DFT results

Formula	Space group	System	Method	Remark	Substitution energy [eV]
Al5InSr4Ba	P-6m2	Ga(Al) (3-fold site), substituted fraction x = 1/20	PET-OMAD-S (machine-learned potential)	-	-0.52
Pt3TiS3Se5	Cm	Te(Se) (site 5 of 5), substituted fraction x = 1/10	r²SCAN+D3(BJ)	-	0.27
HgSbAs	P3m1	Bi(Sb), substituted fraction x = 1/9	r²SCAN	-	-0.01
tricalcium tungstate	R-3	S(O) (site 2 of 2), substituted fraction x = 1/24	LDA	doubtful: it includes the strain energy of another functional's geometry	3.36
rhombohedral molybdenum diboride	-	Hf(Mo), substituted fraction x = 1/8	PET-MAD-S 1.6 (machine-learned potential)	-	-1.04
SnGeTe2	Pm	In substituting for Ge (site 2 of 2), 1 in 8	r²SCAN+rVV10+SOC	doubtful: it includes the strain energy of another functional's geometry	-0.69
Al4La3Si6	P-3m1	Ba(La) (6-fold site), substituted fraction x = 1/12	r²SCAN	-	0.84
Ca2Ir3NiGe4	C222	Sn substituting for Ge (site 1 of 3), 1 in 12	r²SCAN	-	0.55
Zn3Hg2MgTe6	P3m1	Al(Hg) (site 2 of 2), substituted fraction x = 1/8	PBEsol+D3	doubtful: it includes the strain energy of another functional's geometry	0.13
V5Ba2O9	P4/mmm	S(O) (site 4 of 4), substituted fraction x = 1/18	vdW-DF2	doubtful: it includes the strain energy of another functional's geometry	4.58
ReMo2ZrS8	Pmm2	Fe(Mo) (site 2 of 2), substituted fraction x = 1/4	rVV10	-	1.27
Ga5In3P7As	Pmm2	Zn(Ga) (site 4 of 5), substituted fraction x = 1/10	r²SCAN+rVV10	-	0.83
Al9Cu2Pt4	P-1	Ag(Cu), substituted fraction x = 1/4	PBEsol	-	0.49
Ga3In3As5Sb	Pmm2	Pb(In) (next to 4 As), substituted fraction x = 1/6	r²SCAN	doubtful	1.32
CoSrO2Br	Cmcm	Cl(Br), substituted fraction x = 1/6	r²SCAN	doubtful: the cells may be in different spin or electronic states, so their differences needn't come from the stated change	-0.56
Pt3IrLa2Si4	P-4m2	Pd(Pt) (4-fold site), substituted fraction x = 1/12	HSE06	doubtful: it includes the strain energy of another functional's geometry	0.45
ZrTiSe2Te2	-	Br substituting for Te (site 4 of 4) in a sheet, 1 in 12	r²SCAN+D3(BJ)	-	-1.26
YSi3	I4/mmm	Ca substituting for Y (17-fold site), 1 in 8	HSE06	doubtful	0.84
SnPtPd	P-62m	Zn(Sn) (next to 6 Pd and 3 Pt), substituted fraction x = 1/9	PBEsol	-	0.53
stannite SnHgCu2Te4	-	Ge(Te), substituted fraction x = 1/16	HSE06	-	2.14
NaCl-type hafnium monocarbide	-	Pt(Hf), substituted fraction x = 1/16	optPBE-vdW	-	5.02
yttrium hexaboride	Pm-3m	Ru(Y), substituted fraction x = 1/8	TM	doubtful: it includes the strain energy of another functional's geometry	5.21
Ni3O8	R-3	S(O) (4-fold site), substituted fraction x = 1/24	HSE06	not the ground state; doubtful: it includes the strain energy of another functional's geometry	0.64
In7P6As	Imm2	Si(In) (site 3 of 4), substituted fraction x = 1/14	r²SCAN+D3(BJ)-ATM+SOC	doubtful	1.41